Computed values

## AgBS2 (space group C2/c), (001) surface, 11.6 Å film
BEEF-vdW results
CBM depth below vacuum: 4.2 eV

## Ge3 Ni1 Pt2 Ti3 (100) surface (space group Imm2), 8.2 Å thick layer
HSE06 hybrid DFT results
CBM depth below vacuum: 4.0 eV

## Al2 As3 In1 (010) surface (space group Cc), 6.2 Å thick layer
r2SCAN meta-GGA results
CBM depth below vacuum: 4.6 eV

## Cd2 Mg1 O3 (100) surface (space group Cmc21), 10.5 Å thick layer
HSE06 hybrid DFT results
CBM depth below vacuum: 4.0 eV

## Be1 Mg1 Te4 Zn2 (11-20) surface (space group P3m1), 4.2 Å thick layer
r2SCAN meta-GGA results
CBM depth below vacuum: 2.7 eV

## Cl2 K1 (010) surface (space group C2/m), 8.7 Å thick layer
DFT-LDA results
CBM depth below vacuum: 4.0 eV

## Ga3Al2P5 (space group C2), (100) surface, 4.3 Å film
r2SCAN+D3(BJ) results
CBM depth below vacuum: 4.1 eV

## ordered In0.75Ga0.25Se (space group Cm), two-dimensional (2D) nanosheet, 1 ML
r2SCAN+D3(BJ) results
remark: doubtful
CBM depth below vacuum: 4.1 eV

## H1 O2 Tb1 (010) surface (space group P21/m), 7.3 Å thick layer
HSE06 hybrid DFT results
CBM depth below vacuum: 1.2 eV

## Tl5BiTe4, (110) film, about 9 Å thick (on the ordered crystal's own axes), with Rb for the outermost Tl
r2SCAN meta-GGA results
CBM depth below vacuum: 2.7 eV

## CuInS2 (copper indium sulfide), slab model of the (010) surface, thickness: approx. 8 Å, indexing: ordered cell
r2SCAN meta-GGA results
CBM depth below vacuum: 4.3 eV

## As1 Cu1 S1 Si1 (11-20) surface (space group R3m), 7.5 Å thick layer
HSE06 hybrid DFT results
CBM depth below vacuum: 4.5 eV

## Pt1 S5 Se5 Sn4 (space group Cm), two-dimensional (2D) nanosheet, 1 ML
r2SCAN+D3(BJ) results
remark: doubtful
CBM depth below vacuum: 4.9 eV

## SrAuP (space group P-6m2), (11-20) surface, 6.4 Å film
r2SCAN meta-GGA results
CBM depth below vacuum: 3.7 eV

## Cd1 I1 Sb1 Se2 (100) surface (space group C2/m), 13.5 Å thick layer
HSE06 hybrid DFT results
CBM depth below vacuum: 4.5 eV

## PH4Br (space group P4/nmm), sheet, 2 layers
HSE06+D3 results
CBM depth below vacuum: 3.0 eV